Calculated properties

r2SCAN+rVV10 predicts that WB<sub>2</sub>S<sub>4</sub> [P3m1] has a net magnetic moment of 0.00 μB/atom.
r2SCAN meta-GGA predicts that Ti5O7 [C2/m] has a volume of 10.1 Å³/atom.
r2SCAN meta-GGA predicts that a neutral N vacancy in Ce<sub>2</sub>Hf<sub>5</sub>N<sub>9</sub> [C2/m] (N-rich) has a formation energy of 2.92 eV.
r2SCAN meta-GGA predicts that Mg<sub>2</sub>VN<sub>3</sub> [P-1] has a formation energy of -1.09 eV/atom.
r2SCAN+rVV10 gives CsY<sub>2</sub>Te<sub>3</sub> [P-6m2] (remark: the magnetic order is undecided) a net magnetic moment of 0.05 μB/atom.
r2SCAN+rVV10 predicts that tetragonal bismuthyl bromide [P4/nmm] has a shear modulus of 28 GPa and a Young's modulus of 68 GPa.
the study of a defect (r2SCAN, against HSE06's band edges) predicts that a H interstitial in DyZnAsO [P6<sub>3</sub>mc] has a defect's formation energy in mid-gap, under the growth that favours it of 0.34 eV.
r2SCAN meta-GGA predicts that the (11-23) surface of YCo4B [P6/mmm] has a surface energy of 2.27 J/m2.
r2SCAN meta-GGA predicts that the (01-15) surface of Y2Os3Ir [R-3m] has a work function of 4.01 eV.
HSEsol predicts that HgMo<sub>2</sub>Te<sub>4</sub> [P-3m1] has a calculated least direct gap of 1.51 eV, a calculated band gap with spin-orbit coupling of 1.10 eV, a density of 8.46 g/cm³ and an energy above competing phases of 22 meV/atom.
r2SCAN meta-GGA gives Ir<sub>3</sub>Sn<sub>4</sub>I<sub>2</sub> [P-3m1] a net magnetic moment of 0.00 μB/atom.
a hydrogen-like model (on r2SCAN+rVV10's band mass) predicts that a P substitutional on S in Ge<sub>4</sub>SeS<sub>3</sub> [P-1] (remark: a hydrogen-like estimate) has a defect's deepest level, from the nearer band edge of 0.04 eV and a dopant acceptor level above the valence-band top of 0.04 eV.
r2SCAN meta-GGA predicts that the TiTaVCo<sub>3</sub>Ge<sub>2</sub>Bi(010) surface [Cm] (no spin) has a work function of 4.27 eV.
r2SCAN+rVV10 predicts that the (11-1) surface of RhBiSb [P21/c] has a surface energy of 1.19 J/m2.
r2SCAN+rVV10 gives magnesium metastannate [R3c] a bulk modulus of 179 GPa.
r2SCAN+rVV10 gives HgSb<sub>2</sub>F<sub>12</sub> [R-3] a density of 5.34 g/cm³, an energy above competing phases of 5 meV/atom and a cohesive energy of 3.46 eV/atom.
r2SCAN meta-GGA predicts that NiRh<sub>2</sub>Bi<sub>6</sub> [P2<sub>1</sub>/c] has a net magnetic moment of 0.00 μB/atom.
r2SCAN meta-GGA gives a Pt3DySi2(001) slab [C2/m, #12] a work function of 3.27 eV.
r2SCAN meta-GGA gives Hf<sub>4</sub>Ge<sub>4</sub>H [R3m] a volume of 17.9 Å³/atom.
r2SCAN meta-GGA gives CaTb<sub>3</sub>Y<sub>12</sub>N<sub>16</sub> [P4/mmm] a formation energy of -1.82 eV/atom.
HSE06 hybrid DFT predicts that GaSiAsTe<sub>2</sub> [Cc] has a volume of 28.3 Å³/atom.
r2SCAN meta-GGA predicts that L12 VAl3 [Pm-3m] has a net magnetic moment of 0.00 μB/atom.
r2SCAN meta-GGA gives IrB<sub>2</sub>H [P2/c] a formation energy of 0.01 eV/atom.
r2SCAN meta-GGA gives Ru<sub>4</sub>Pt<sub>2</sub>Ga<sub>7</sub> [I4/mmm] a volume of 13.9 Å³/atom.
r2SCAN+rVV10, against HSE06's band edges gives a H interstitial in Cu<sub>2</sub>HgAl<sub>2</sub>Te<sub>5</sub> [C222] a defect's donor level, below the conduction-band bottom of 1.05 eV, a defect's acceptor level, above the valence-band top of 0.51 eV, a defect's deepest level, from the nearer band edge of 0.51 eV and a formation energy of interstitial H⁺ at the valence-band top of 1.25 eV.
HSE06 hybrid DFT gives Ba<sub>2</sub>PaAs<sub>3</sub> [C2/m] a calculated least direct gap of 1.26 eV.
HSE06 hybrid DFT gives Cu<sub>21</sub>Mn<sub>3</sub>Si<sub>3</sub>O<sub>12</sub>(PO<sub>4</sub>)<sub>5</sub> [P1] a calculated band gap of 1.78 eV.
r2SCAN meta-GGA gives Li<sub>3</sub>Ca<sub>2</sub>PN<sub>4</sub> [P-3m1] an electronic permittivity by r2SCAN of 4.86.
r2SCAN+U predicts that RaNi<sub>4</sub>O<sub>8</sub> [R-3m] has a density of 5.35 g/cm³ and an energy above competing phases of 50 meV/atom.
r2SCAN meta-GGA gives VIrGe [F-43m] a shear modulus of 73.9 GPa and a Young's modulus of 198 GPa.
r2SCAN meta-GGA gives CsIr2Al9 [P4/mbm] a volume of 22.0 Å³/atom.
r2SCAN meta-GGA gives the Zr<sub>3</sub>Ta<sub>2</sub>N<sub>6</sub>(0001) surface [R-3m] a work function of 6.37 eV.